compound & space group & case & theory & remark & result \\
\hline
Sr$_{3}$As$_{4}$O$_{12}$ & #229 & - & r2SCAN & - & root-mean-square Fermi velocity 9.26 10⁵ m/s; plasma frequency along a 3.63 eV; plasma frequency along b 3.63 eV; plasma frequency along c 3.63 eV \\
Sc$_{2}$ZrCo$_{9}$ & #166 & (10$\bar{1}$1) slab & r2SCAN & - & work function 3.40 eV \\
InSb$_{3}$Se$_{6}$ & #11 & - & HSE06 & - & computed band gap 0.65 eV \\
Cd$_{5}$OS$_{4}$ & #119 & - & HSE06 & - & computed band gap 1.72 eV \\
Na$_{3}$Sr$_{2}$SbO$_{6}$ & #12 & - & PBE0 & - & computed least direct gap 4.76 eV; density 4.40 g/cm³; energy above competing phases 9 meV/atom \\
Sc5TiN6 & C2/m & - & isotropic Eliashberg theory in r2SCAN & - & superconducting temperature by isotropic Eliashberg theory 0.0 K \\
SrPd2Zn2 & I4/mmm & - & r2SCAN & - & energy of formation -0.59 eV per atom \\
Mg2Zr5O12 & P-1 & - & r2SCAN+rVV10 & - & volume 11.6 Å³ per atom \\
Ba2Cu2ThTe5 & C2/m & - & Boltzmann equation in r2SCAN+rVV10 & - & share of the lattice thermal conductivity that is tunnelling between modes in r2SCAN with dispersion forces at 300 K 7.86 %; ratio of the best direction's lattice thermal conductivity to the worst's at 300 K by the Boltzmann equation in r2SCAN 2.00; lattice thermal conductivity in its worst direction at 300 K by the Boltzmann equation in r2SCAN 1.03 W/(m K); mean width of the phonons, as a share of their frequency, in r2SCAN with dispersion forces at 300 K 2.4 %; mean lattice thermal conductivity at 300 K by the Boltzmann equation in r2SCAN 1.42 W/(m K) \\
Er$_{3}$CuAl$_{3}$Ge$_{2}$ & #189 & - & r2SCAN & - & resistivity at 300 K 34.4 μΩ cm \\
MgCoZn & #74 & - & r2SCAN & the magnetic order is undecided & net moment 0.37 μB per atom \\
Mg$_{2}$WO$_{5}$ & #63 & - & r2SCAN & - & lattice thermal conductivity along a at 300 K by the Boltzmann equation in r2SCAN 5.42 W/(m K); lattice thermal conductivity along b at 300 K by the Boltzmann equation in r2SCAN 2.33 W/(m K); lattice thermal conductivity along c at 300 K by the Boltzmann equation in r2SCAN 2.70 W/(m K); free path beyond which half of the heat is carried at 300 K by the Boltzmann equation in r2SCAN 8.4 nm; mean lattice thermal conductivity with one isotope of each element at 300 K by the Boltzmann equation in r2SCAN 3.50 W/(m K); share of the heat-carrying phonons' scattering that is by four-phonon collisions at 300 K by the Boltzmann equation in r2SCAN 18.0 % \\